First-principles data

formula  space group  system  functional  remark  result
CuGa2Al3O8  Cm  -  SevenNet-l3i5 (machine-learned potential)  -  lowest Γ-point phonon frequency excluding acoustic modes (imaginary reported as negative) -42.55 cm^-1
NaAgHgO2  I4mm  -  PBEsol  -  length of lattice vector a 3.370 angstrom; unit-cell edge length c 13.45 angstrom; theoretical density 7.903 g/cm3; mean NN distance 2.151 angstrom
ordered PdGe0.25Si0.75  Pm  at the lattice parameters of Ni4GeSi3  PW91  -  N(E) within ~0.2 eV of EF 0.227 states/eV per atom
HfSn3O8  C2/m  (001) in-plane biaxial strain of +0.8%  PBE  -  computed band-gap energy 1.89 eV
Ta6CN2  C2/m  -  r2SCAN  -  ΔEf -0.87 eV atom⁻¹
AuSbS2  C2/m  -  RPBE+D3  -  D(EF) 0.216 states/eV per atom
GaAlNP  Pmm2  -  LDA  doubtful: it includes the strain energy of another functional's geometry  ΔEf -0.64 eV atom⁻¹
W2GeSiO8  Cmm2  -  PBEsol  -  atomic volume 9.8 Å³ per atom
InAl5P3As3  Cm  -  PET-MAD-S 1.6 (machine-learned potential)  -  ΔEf -0.61 eV atom⁻¹
InGaScAlO6  R3  +3% uniaxial strain along [0001], other dimensions held  PBE  -  energy relative to the unstrained structure 7.724 meV per atom; uniaxial stress (tension positive) 7.863 GPa
Li2MnF6  P-31c  -  PBEsol  -  maximum local spin moment 2.377 μB; total energy with respect to the P-3m1 structure -18.11 meV per atom
InGaNSb  Pmm2  -  LDA  -  lowest Γ-point phonon frequency excluding acoustic modes (imaginary reported as negative) 83.64 cm^-1
NbWGeSi3  Amm2  +2.4% biaxial strain in the (100) plane  PET-OMat-S (machine-learned potential)  -  energy relative to the unstrained structure 23.42 meV per atom; mean biaxial stress (tension positive) 9.947 GPa
InBN2  P3m1  -  PW91  -  effective mass of electrons 0.17 m0
SnSiGe2  P3m1  -  LDA  -  atomic volume 23.7 Å³ per atom
GeSi3C6  R3m  at 8 GPa  rev-vdW-DF2  -  atomic volume 9.5 Å³ per atom
ordered HgS0.5Se0.5  P3m1  -  Stillinger-Weber (force field)  -  atomic volume 26.6 Å³ per atom
SnGeO2  P4/nmm  +0.8% biaxial strain in the (001) plane  LDA (VWN)  -  computed band-gap energy 0.96 eV
CdZn3S3Se  Pm  (001) in-plane biaxial strain of +0.5%  PBEsol  -  atomic volume 21.4 Å³ per atom
NiO  Fm-3m  (110) in-plane biaxial strain of -3%  WC  -  total magnetic moment per atom 0.79 μB per atom
Fe2CoNi  P4/mmm  -  LDA  without LO-TO splitting  highest Γ-point phonon frequency 260 cm^-1
Ti3VO8  C2/m  +1.5% [010] uniaxial strain  r2SCAN  -  maximum local spin moment 0.946 μB
Cd6Hg2MgZnTe10  Pm  (001) in-plane biaxial strain of +2%  PBE0@PBE  -  computed band-gap energy 1.46 eV
Sc3AlO6  R32  -  SevenNet-l3i5 (machine-learned potential)  -  G_Hill 83.23 GPa; Young's modulus E in the Hill approximation 216.5 GPa; C11 316.2 GPa; C12 153.9 GPa; C13 110.0 GPa; C33 263.3 GPa